* O vacancy near the SiO$_2$/Si(001) interface (model 3), 5.7 Å into the amorphous SiO2 from interface 1, total charge 0, reaction: Si-Si + a free H atom → Si• + H-Si, or a bridge of H: r2SCAN + harmonic transition-state theory (remark: one path at one site in one model; only H's modes are counted; no tunnelling; not checked against measurements) kinetic isotope effect on the reverse rate, hydrogen over deuterium (at 125 °C) 4.3, kinetic isotope effect on the reverse rate, hydrogen over deuterium (at 400 °C) 2.3
* ferroelectric orthorhombic HfO$_2$, N–Y complex (NO–YHf), in its lowest form at each charge: DD-r2SCAN (remark: not checked against measurements) transition level above valence band (+2/+1) 1.98 eV, pressure coefficient of the transition level's height above the valence band (+2/+1) -1 meV/GPa, pressure coefficient of the transition level's depth below the conduction band (+2/+1) 12 meV/GPa
* metathesis reaction WHBr$_4$ + BH$_3$ → WH$_2$Br$_3$ + BH$_2$Br in the gas phase: transition-state theory with Eckart tunneling on PW6B95-D3(BJ)//ωB97X-D3(BJ) (ωB97X-V for some structures) (remark: not checked against measurements; a far lower saddle may exist; overstated, as the saddle lies below the reactants; another path may be far faster; strong spin-orbit coupling is left out) log10 of the rate constant in cm³ molecule⁻¹ s⁻¹ (100 °C, high-pressure limit) -9.5, log10 of the rate constant in cm³ molecule⁻¹ s⁻¹ (200 °C, high-pressure limit) -10.1, log10 of the rate constant in cm³ molecule⁻¹ s⁻¹ (300 °C, high-pressure limit) -10.6, log10 of the rate constant in cm³ molecule⁻¹ s⁻¹ (400 °C, high-pressure limit) -11.0
* tungsten (110) surface with half a monolayer of oxygen adsorbed in three-fold hollows in a (2×1) pattern, reaction WF6 → WF5* + F* (dissociative adsorption), 1.13 nm² cell: RPBE//r2SCAN+rVV10 (remark: r2SCAN+rVV10 missed its lab check on barriers; a structure isn't fully relaxed; the saddle covers only part of the step; the saddle may be that of another motion) activation barrier (from the adsorbed state) 0.60 eV, transition-state energy (relative to the separated reactants) 1.23 eV, reverse barrier 0.74 eV, overall barrier (largest rise from any state to a later one) 1.23 eV
* a-InGaO (In:Ga = 2:1), H atom (of a hydroxyl; nearest O at 0.974 and 1.87 Å; its O has In at 2.19 Å (which has 6 O), In at 2.20 Å (6 O), In at 2.34 Å (4 O)) at interstitial H (charge -1; as a hydroxyl; nearest metals In at 2.5 Å, Ga at 2.6 Å, In at 2.6 Å, In at 2.7 Å and In at 3.3 Å): r²SCAN (remark: such values missed their lab check, which had only other elements; a learned potential made the glass; metals trap two of the electrons, and in HSE06 such forms are almost never as stable as charge +1) quadrupole coupling C_Q of ²H 0.270 MHz, field-gradient asymmetry η 0.04
* a-InGaO (In:Ga = 1:2), O atom (bonded to 1 In and 2 Ga; 2.71 Å from the defect) at interstitial H (charge -1; as H on metal; nearest metals Ga at 1.7 Å, Ga at 1.9 Å, In at 3.3 Å, Ga at 3.4 Å and Ga at 3.4 Å): r²SCAN (remark: such values missed their lab check; a learned potential made the glass; usually not the lowest form at this charge) quadrupole coupling C_Q of ¹⁷O 4.72 MHz, field-gradient asymmetry η 0.54
* otherwise bare AlAs(110), reaction Al(CH3)2* → AlCH3* + CH3* (decomposition of an adsorbed fragment; the group's CH3 moves to a surface Al atom that is bonded to its site, and its Al atom bonds to a surface As atom that is two bonds from its site) at two bonded surface atoms (Al-CH3 and As-Al(CH3)2), 1.36 nm² cell: transition-state theory on r2SCAN+rVV10 (remark: this method missed its lab check on barriers; the surface rearranged as it relaxed) log10 of the rate constant of crossing the barrier in s⁻¹ (from the start of the path, 400 °C) 10.4, log10 of the rate constant of crossing the barrier in s⁻¹ (from the start of the path, 550 °C) 10.9, log10 of the rate constant of crossing the barrier in s⁻¹ (from the start of the path, 700 °C) 11.2
* interstitial H in amorphous In-Sn oxide (In:Sn = 9:1), mean over 4 sites with 2 In + 1 Sn around the hydroxyl's O: HSE06 (remark: a learned potential made the glass; not checked against measurements) lowest single-hop barrier (charge +1, the proton moves to another O) 0.61 eV
* α-Al$_2$O$_3$, Ir interstitial (Ir$_\text{i}$), charge -2, spin 1/2, about C1 symmetry, nucleus: O with 3 Al at 1.81 to 1.92 Å and 1 Ir at 2.31 Å, part of the defect, 2.31 Å from the atom with the most spin: DD-PBE0 on HSE06 geometries (remark: a lower, rearranged state exists) isotropic ¹⁷O hyperfine coupling a -109 MHz, axial ¹⁷O hyperfine coupling b (A∥ = a + 2b) -25.9 MHz, quadrupole coupling eQVzz/h of ¹⁷O -3.60 MHz, net spin on the atom (in its Voronoi cell) 0.153 electrons
* an N dangling bond (backed by two Al and one Ga) with Se in place of the N near the interface of Si3N4 on the polar faces of Al0.25Ga0.75N, 1.0 Å into the Al0.25Ga0.75N from interface 2, the N face, (000-1), of Al0.25Ga0.75N against Si3N4: r²SCAN (remark: one site in one model; not checked against measurements) passivation reaction energy (negative if exothermic) exchanging atoms with trigonal Se and N2 molecules (Fermi level at mid-gap of Al0.25Ga0.75N) -0.44 eV
* interstitial F in amorphous Ga-Zn oxide (Ga:Zn = 1:2), at a site where it rests at charge -1 as a fluoride ion, with F bonded to Zn at 1.91 Å, Zn at 2.11 Å, Zn at 2.32 Å, Fermi level at the conduction band minimum, against ½F2: HSE06 (remark: a learned potential made the glass; not checked against measurements; one site in one model) formation energy (charge -1) -3.89 eV
* zinc blende Al0.75Sc0.25N with Zn on 8.33% of the cation sites and Ti on 8.33% of the cation sites, stress-free, one quasi-random Al28Sc12Ti4Zn4N48 cell: HSE06 on r2SCAN+rVV10 geometries (remark: not checked against measurements) highest filled level relative to the wurtzite phase's (aligned at the anions) 0.00 eV, lowest empty level relative to the wurtzite phase's (aligned at the anions) 0.07 eV
* adsorbate-free Ir(111), band of the rock of CH3 bonded to Si (the 3rd highest in wavenumber of 3 such; one mode per cell) at the reacting site before the step SiMe3* → SiMe2* + Me* (earlier: SiMe3(NMe2) dissociates at its bond to NMe2), 1.0 nm² cell: r2SCAN+rVV10 (remark: not checked against measurements) infrared intensity (per cell, field normal to the surface) 0.0 km/mol
* (2×1)-reconstructed silicon (100) surface with one fluorine atom bonded to each dimer atom, one impact of a neutral 5 eV Cl atom, incident along the normal, aimed at a point 0.1 Å from the highest Si atom, on a line that passes 0.59 Å from F 1.5 Å above the top and 0.10 Å from Si at the top, slab at 0 K: r2SCAN molecular dynamics (remark: not checked against measurements; one trajectory, not a mean) relaxed depth of the Cl that stays (below the host's highest atom, negative above it) -1.9 Å, number of the slab's bonds left broken (between the atoms that remain, after relaxing) 1, number of new bonds in the slab (between the atoms that remain, after relaxing) 0.00
* Mo$_3$Si [Pm$\bar{3}$n], Bi substitutional on Mo (BiMo), rich limits set by the pure elements or spontaneous vacancies, ignoring other compounds: r²SCAN (remark: not checked against measurements) solution energy (Mo-rich, Bi from bulk Bi) 5.33 eV, solution energy (Si-rich, Bi from bulk Bi) 4.89 eV
* 4H-SiC, P–vacancy complex (PC–VC), on the hexagonal site of C and the hexagonal site of C, net spin 1 μB at charge 0 and 0 μB at charge -1: HSE06 (remark: one charge is never the lowest (negative U); such energies were too low in their lab check) vertical emission energy if radiative (electron capture at charge 0) 0.25 eV, vertical photoionization energy (electron release from charge -1) 1.55 eV, vertical emission energy if radiative (hole capture at charge -1) 1.59 eV, vertical photoionization energy (hole release from charge 0) 2.89 eV
* chlorine-passivated Si$_{0.5}$Ge$_{0.5}$(100)-2×1 surface (one Cl on each dimer atom), surface Si atom (bonded to 3 Ge, and to F of the adsorbate; 3.3 Å below the adsorbate-free surface's top heavy atom) beside reacted ClF3 (split into Cl (on Si) and 3 × F (on Si)), coverage 0.82 per nm²: r2SCAN ΔSCF on r2SCAN+rVV10 geometries (remark: one random arrangement of the alloy; other products may be lower) core-level Si 2p3/2 binding energy (from the vacuum level of the adsorbate-free surface, calibrated to one measured line) 106.31 eV, core-level Si 2p3/2 binding-energy shift (relative to the substrate's own line) 1.00 eV, initial-state part of the Si 2p3/2 shift (relative to the substrate's own line) 0.68 eV, final-state (screening) part of the Si 2p3/2 shift (relative to the substrate's own line) 0.32 eV
* solid C4H10BCl3O (SMILES CC[O+](CC)[B-](Cl)(Cl)Cl), molecular crystal, space group Pbcn, 8 formula units per primitive cell: rev-vdW-DF2 (remark: this method missed its lab check on differences between like compounds; probably too high, as the crystal has no thermal expansion or disorder) sublimation entropy at 298 K and 1 bar 196 J/(mol K)
* amorphous indium gallium zinc oxide with an atomic ratio of In:Ga:Zn = 3:1:1, O atom (bonded to 3 In and 1 Zn; 3.74 Å from the defect) at an O vacancy (charge +2; the missing O was bonded to 3 In; nearest metals In at 2.4 Å, In at 2.5 Å, In at 3.0 Å, Zn at 3.1 Å and In at 3.2 Å): r²SCAN (remark: not checked against measurements; a learned potential made the glass; without the cell's charged background, about 0.2 eV higher per unit of positive charge; with the core hole its sign may differ) initial-state O 1s binding-energy shift (relative to its element's mean in the defect-free film) -0.39 eV, initial-state O 1s binding-energy shift (relative to the same atom without the defect) -0.05 eV
* thermal ALD of nickel films on the Ni(111) substrate by sequential exposures to [Ni(acac)2] and (CH3)2NNH2, doses: 10 Pa for 2 s then 100 Pa for 10 s, with 5 s purges, acac: acetylacetonate: a mean-field microkinetic model on optB88-vdW//rev-vdW-DF2 (worse than guessing on published processes) (remark: this model missed its lab check; the model has no sink for the precursor's carbon, so any that stays limits growth; self-limited growth, with solid C favoured) net Ni growth per cycle (300 °C) 0.47 atoms/nm², net Ni growth per cycle (400 °C) 1.0 atoms/nm²
* gas-phase abstraction Pt(CH3)3Cp + CH3 → Pt(CH2)(CH3)2Cp + CH4: transition-state theory with Eckart tunneling on ωB97M-V//ωB97X-D3(BJ) (remark: not checked against measurements) log10 of the reaction probability per collision (100 °C, high-pressure limit) -9.9, log10 of the reaction probability per collision (200 °C, high-pressure limit) -8.9, log10 of the reaction probability per collision (300 °C, high-pressure limit) -8.2, log10 of the reaction probability per collision (400 °C, high-pressure limit) -7.6
* h-BN [P6$_3$/mmc], C–C complex (CN–CN), at the measured lattice, charge -1, spin 1/2, about C2v symmetry, nucleus: N with 3 B at 1.43 to 1.46 Å, 2.54 Å from the atom with the most spin, mean of 2 alike: PBEsol on HSE06 geometries isotropic ¹⁴N hyperfine coupling a -0.21 MHz, axial ¹⁴N hyperfine coupling b (A∥ = a + 2b) 0.94 MHz, quadrupole coupling eQVzz/h of ¹⁴N -0.62 MHz, net spin on the atom (in its Voronoi cell) 0.019 electrons
* decomposition of NH$_3$* to NH$_2$* + H* over Al/Co-terminated CoAl(110) in the presence of coadsorbed AlCl (6.6 nm⁻²), 0.91 nm² cell: harmonic transition-state theory on rev-vdW-DF2 (remark: this method missed its lab check on clean surfaces' barriers) log10 of the forward rate constant in s⁻¹ (200 °C) 2.8, log10 of the forward rate constant in s⁻¹ (300 °C) 4.5, log10 of the forward rate constant in s⁻¹ (400 °C) 5.6, log10 of the backward rate constant in s⁻¹ (300 °C, per site at unit coverages) 1.8
* β-ZrF4(100), reaction Zr* + 4 F* + 3 H2O(g) → Zr vacancy + ZrF(OH)3(g) + 3 HF(g) at a top Zr atom (originally bonded to 6 F), 1.54 nm² cell: rev-vdW-DF2//r2SCAN+rVV10 (remark: r2SCAN+rVV10 missed its lab check on which materials etch) overall reaction energy per atom removed 4.21 eV